ordered GaTe₀.₅Se₀.₅ [P3m1]
functional: PBE+D3(BJ)
unit-cell edge length a: 3.939 Å
lattice parameter c: 16.14 Å
density ρ: 5.299 g cm⁻³
average nearest-neighbor distance: 2.513 Å
mean interlayer d-spacing: 8.069 Å

Ge1 Hf2 O6 [C222], nitrogen substituting for oxygen (next to 2 Hf), 16.7% N
functional: AM05
total spin moment ms of the cell: 1 μB
maximum local spin moment: 0.604 μB

sphalerite (ZnS), (110) slab, 7.6 Å film
functional: DFT (LDA)
calculated E_gap: 2.40 eV
measured: bulk ZnS (β, F-43m): band gap = 3.66 eV

CdCl2 [R-3m], sheet, 1 layer
functional: PBE+D3(BJ)
average nearest-neighbor distance: 2.652 Å
height difference Δz between the highest and lowest atoms: 2.920 Å
unit-cell edge length a: 3.834 Å